Calculated properties

## In2AlGaO6 (space group R3), Pb substituting for Al, 1 in 4
DFT-PBE results
length of lattice vector a: 5.340 Å
cell length c: 14.18 Å
mean distance between the dopant and its 6 nearest neighbours: 2.295 Å
volumetric strain based on volume per atom: 6.178 %